Simulation summary

According to MS1, TiNbCo₅Al (space group Pmm2) (remark: doubtful: it includes the strain energy of another functional's geometry) has a formation energy of -0.32 eV per atom.